{"formula": "HfPd2O6", "sg": "P-31m", "xc": "vdW-DF", "formation enthalpy [eV/atom]": -1.57}
{"formula": "Ba2 C2 I1", "sg": "C2/c", "xc": "SevenNet-0 (machine-learned potential)", "remark": "doubtful: it relaxed to a cell whose proportions differ from the given one's by over 8%", "K_0 [GPa]": 26}
{"formula": "Co1 Mo1 Pt1", "sg": "Cmmm", "xc": "optB88-vdW", "D(E) averaged from about 0.2 eV below to about 0.2 eV above E_F [states/eV per atom]": 1.172}
{"formula": "BaGd2Se3", "sg": "P-3m1", "xc": "PBEsol", "remark": "not the ground state", "shear sound speed (polycrystalline) [km/s]": 2.267, "Debye temperature from elastic constants [K]": 250.3}